| Formula | Symmetry | System | Method | Remark | Result |
|---|---|---|---|---|---|
| Ba₂FeTaO₆ (barium iron tantalate) | Fm3̄m | spin spiral, turn angle 120° | HSE06 hybrid DFT | - | computed bandgap 2.83 eV |
| Co₃IrGe₄ | C2/m | - | DFT (PBEsol) | - | E_f -0.26 eV per atom |
| VZnCd₂Pb₃ | C2/m | - | r2SCAN meta-GGA | not the ground state | volume per atom 25.2 Å³/atom |
| NbMoGa6 | P4/mmm | - | DFT (PBEsol) | - | net spin moment 0.06 μB per atom |